First-principles data

We ran r2SCAN on HSE06 geometries on vanadium (V, which isn't a vacancy) on B's site in BN (F-43m) (charge 0, spin 1, about Td symmetry, nucleus: B with 4 N at 1.52 to 1.58 Å, 2.61 Å from the atom with the most spin, mean of 12 alike) (remark: in a test radical the isotropic part was over 25% off the all-electron value) and found that its isotropic ¹¹B hyperfine coupling a is 8.23 MHz and its axial ¹¹B hyperfine coupling b (A∥ = a + 2b) is 1.37 MHz.